compound; symmetry; system; theory; remark; smallest-magnitude principal value of the ⁴⁷Ti hyperfine tensor [MHz]; intermediate-magnitude principal value of the ⁴⁷Ti hyperfine tensor [MHz]; principal value of A(⁴⁷Ti) with the largest magnitude [MHz]; core correction A1c to the isotropic ⁴⁷Ti HFCC [MHz]
monoclinic hafnia; -; Ti_Hf–Ca_Hf, charge -1, spin 1/2, about C1 symmetry, nucleus: Ti with 6 O at 1.84 to 2.16 Å, part of the defect, 2.78 Å from the atom with the most spin; HSE06; "transition-metal guests' couplings missed their lab check; this charge is never the stable one"; 1.98; 2.16; 2.34; -1.28
wurtzite aluminum nitride; -; Ti_Al–Ca_Al, charge +1, spin 1/2, about C1 symmetry, nucleus: Ti with 4 N at 1.85 to 1.93 Å, part of the defect, 4.76 Å from the atom with the most spin; HSE06; transition-metal guests' couplings missed their lab check; 0.03; 0.05; -0.07; 0.00
monoclinic ZrO2; P21/c; N on O's site next to Ti on Zr's site, charge 0, spin 1/2, on the O site with 3 Zr at a mean 2.09 Å, about C1 symmetry, nucleus: Ti with 6 O at 1.86 to 2.35 Å and 1 N at 1.96 Å, part of the defect, 1.96 Å from the atom with the most spin; HSE06; "transition-metal guests' couplings missed their lab check; this charge is never the stable one; much of the isotropic part may be the PAW potential's error; the orbital term is left out, and may be large"; 3.47; 4.32; 4.95; -2.11
anatase TiO2; I41/amd; Y on Ti's site next to Y on Ti's site, charge -1, spin 1/2, about C1 symmetry, nucleus: Ti with 6 O at 1.84 to 2.05 Å, 2.05 Å from the atom with the most spin; HSE06; -; 3.12; 3.58; 3.88; -1.36
tetragonal hafnium silicate; No. 141; Ti_Hf–P_Si, charge -3, spin 1, about C1 symmetry, nucleus: Ti with 7 O at 2.10 to 2.44 Å, part of the defect and with the most spin; HSE06; "transition-metal guests' couplings missed their lab check; much of the isotropic part may be the PAW potential's error; the orbital term is left out, and may be large"; 31.9; 44.9; 47.3; 54.2